First-principles data

Within HSE06 ΔSCF on r²SCAN+rVV10 geometries, an F atom (in C2H5F4W; bonded to W) of the adsorbed product of the step O-WF5* + BEt3 → O-WEtF4* + BEt2F (earlier: WF6 binds at O-H and loses F as HF) on (101) face of alpha-cristobalite SiO2 carrying 4.9 hydroxyls per square nanometre as single silanols (θ = 0.61 nm⁻²) (remark: not checked against measurements; the product may have lower forms; less sure, as electrons probably drifted into a level that the hole pulls down) is found to have an EB(F 1s) − EB(F 1s, F bonded to W in WF6 gas) of -1.44 eV.
Within r²SCAN ΔSCF on r²SCAN+rVV10 geometries, an F atom (bonded to C; one of 3 alike) of intact adsorbed CF4 on pristine α-Al2O3(0001) (θ = 0.73 nm⁻²) (remark: not checked against measurements) is found to have an EB(F 1s) − EB(F 1s, F bonded to C in CF4 gas) of -0.06 eV, a F 1s BE shift, initial-state part (reference: F bonded to C in gas-phase CF4) of 0.96 eV and a core-hole screening part of the F 1s CLS relative to F bonded to C in an isolated CF4 molecule of -1.02 eV.
An F atom (in C4F5; bonded to C; F-C 1.36 Å) of reacted hexafluorobutadiene (split into C4F5 (on Si) and F (on Si)) on Si(100)-(2×1) with the dangling bond of every dimer atom saturated by one H (θ = 0.85 nm⁻²) was studied in r²SCAN ΔSCF on r²SCAN+rVV10 geometries (remark: not checked against measurements; other products may be lower), where its F 1s core-level shift relative to F bonded to C in gas-phase C4F6 (heavy-atom neighbor at 1.35 Å) equals -1.93 eV, its initial-state part of the F 1s shift (relative to F bonded to C in gaseous C4F6, 1.35 Å from its heavy neighbour) equals -0.38 eV and its final-state (screening) part of the F 1s shift (relative to F bonded to C in gaseous C4F6, 1.35 Å from its heavy neighbour) equals -1.55 eV.
Within PBEsol ΔSCF on r²SCAN+rVV10 geometries, an F atom (bonded to C; one of 3 alike) of intact adsorbed CF4 on bare monoclinic HfO2(-111) (coverage 0.76 per nm²) (remark: not checked against measurements) is found to have an EB(F 1s) − EB(F 1s, F bonded to C in CF4 gas) of -0.26 eV.
An F atom (bonded to 3 Ru of the surface; one of 2 alike) of reacted F2 (split into 2 × F (on Ru)) on clean Ru(0001) surface (θ = 0.99 nm⁻²) was studied in RPBE ΔSCF on r²SCAN+rVV10 geometries (remark: not checked against measurements; other products may be lower), where its F 1s binding energy shift relative to F bonded to F in gas-phase F2, after adding the work function of the adsorbate-free surface equals -8.62 eV.